Computed values

r2SCAN+rVV10 predicts that a shorted capacitor of polar (Pca21) Hf0.5Zr0.5O2 (001) between Nb(001) electrodes (8 cation planes thick, ordered alloy, bcc Nb strained to fit the film, abrupt single-domain model, polarization counted from cubic fluorite, at the interface that the polarization points toward) (remark: not checked against measurements) has an areal number density of film Zr to electrode Nb contacts of 17.0 per nm², a minimum Zr(film)–Nb(electrode) interatomic distance d_min of 2.90 Å and an average Zr–Nb contact length (Zr in the film, Nb in the electrode) of 3.50 Å.